When neutral C on the Ge site in GeSi3C (R-3m) (40 atoms per supercell) is calculated with r²SCAN+SOC, the density of states within about 0.4 eV of the Fermi level is 0.088 states/eV per atom. When Ba2Au3Sn4Bi (P-4m2) is calculated with DFT-HSE06, the density of states within about 0.4 eV of the Fermi level is 0.314 states/eV per atom. When ScPdSi (Pnma) is calculated with r²SCAN+SOC, the volume is 16.5 Å³/atom. We ran r²SCAN+D3(BJ) on a neutral Ti-on-Pt antisite (site 1 of 2) in TiPt3Te8 (P-3m1) (36-atom cell) and found that its density of states within about 0.4 eV of the Fermi level is 0.518 states/eV per atom. We ran DFT-r2SCAN on AgTeCl2F4 (I4/mmm) (remark: doubtful: the cell and its end members may not have kept one structure) and found that its energy of mixing from AgTeF6 and AgTeCl6 in the Fm-3m structure is -14.02 meV/atom. We ran rev-vdW-DF2 on a (110)-oriented RuCuZn2 surface (Fm-3m) (4.2 Å thick film) and found that its work function is 4.54 eV. We ran DFT-r2SCAN on a (11-20)-oriented GaAl2N2P surface (P3m1) (10.0 Å thick film) and found that its surface energy is 0.68 J/m2. We ran BLYP on a Pb-on-Mg substitution in MgCu5 (F-43m) (1-in-4 replacement) and found that its density of states within about 0.4 eV of the Fermi level is 0.325 states/eV per atom. We ran DFT-r2SCAN on Cd2ZnS3 (Pmn21) and found that its lattice constant a is 4.018 Å, its lattice constant b is 12.23 Å and its lattice constant c is 5.682 Å. We ran DFT-HSE06 on Sr2Ni3 (P-3m1) and found that its density of states within about 0.2 eV of the Fermi level is 0.537 states/eV per atom. We ran DFT (LDA) on an Ir-on-Hf substitution in Hf2Ge (I4/mcm) (1-in-16 replacement) and found that its density of states within about 0.4 eV of the Fermi level is 0.528 states/eV per atom. We ran HSE12+SOC on a 2D sheet of HfZrPtSe6 (Cm) (1L) and found that its electron affinity is 4.42 eV.